r2SCAN on HSE06 geometries predicts that a defect pair of a germanium substitutional on aluminum and a native nitrogen interstitial (Ge_Al–N_i) in Al1 N1 (charge -1, spin 1/2, about Cs symmetry, nucleus: Al with 4 N at 1.87 to 1.89 Å, 3.21 Å from the atom with the most spin, mean of 2 alike) (remark: this charge is never the stable one) has a ²⁷Al quadrupolar coupling constant of 1.69 MHz and a Voronoi atomic spin population ρ of 0.009 electrons.

r2SCAN on HSE06 geometries gives a defect pair of a carbon substitutional on oxygen and a silicon substitutional on aluminum (C_O–Si_Al) in alpha-Al2O3 (charge 0, spin 1/2, about C1 symmetry, nucleus: Al with 5 O at 1.86 to 2.04 Å and 1 C at 2.00 Å, 2.0 Å from the atom with the most spin) a ²⁷Al quadrupolar coupling constant of -10.8 MHz and a Voronoi atomic spin population ρ of 0.021 electrons.